First-principles data

formula  symmetry  system  method  remark  result
SiS3  P-1  -  r²SCAN+rVV10  -  theoretical band gap 2.8 eV
CsNdHgPo3  Cmcm  (130) surface  r²SCAN+rVV10  perhaps lowered by a distortion  surface energy 0.3 J/m2
CoTi2Te5  C2/m  -  r²SCAN+rVV10  the magnetic order is undecided  magnetic moment 0.1 μB/atom
Mn4Ir3Ge  Pmmm  -  r²SCAN  -  bulk modulus 175 GPa
KSrRhNbO6  Fdd2  double counting: following, bands: pbesol, kelvin: 600  PBEsol+DMFT at 600 K, paramagnetic  -  paramagnet's gap by DMFT 0.0 eV; mass enhancement by DMFT 1.70; electronic heat capacity coefficient γ by DMFT, per formula unit 30.9 mJ/(mol K²); paramagnet's largest lasting local moment along one axis by DMFT 0.53 μB; largest instantaneous local moment along one axis by DMFT 1.39 μB
BiMg3O5  P-1  -  r²SCAN+rVV10  -  theoretical band gap 1.0 eV
Bi2IrO7  Pc  -  r²SCAN+rVV10  -  formation energy -1.0 eV/atom
MnFePd2  Cmmm  -  r²SCAN  -  shear modulus 65 GPa; Young's modulus 170 GPa
BiSi2Se6  P2_1  -  r²SCAN+rVV10  -  formation energy -0.4 eV/atom
Mn3SiO8  Pmc2_1  -  r²SCAN+U  -  bulk modulus 163 GPa
Ge2S3  Cmcm  -  r²SCAN+rVV10  -  formation energy -0.3 eV/atom
Sn4C  I41/a  -  r²SCAN  -  magnetic moment 0.0 μB/atom
ZrOSe  P4/nmm  -  r²SCAN+rVV10  -  shear modulus 84 GPa; Young's modulus 213 GPa
Li2MnN2  P4_2/nmc  -  r²SCAN  -  shear modulus 49 GPa; Young's modulus 127 GPa
ordered Sn0.5Ge0.5  P2_1/m  -  r²SCAN  -  formation energy 0.1 eV/atom
BeGa2Te2  Cm  -  r²SCAN+rVV10  -  volume 25 Å³/atom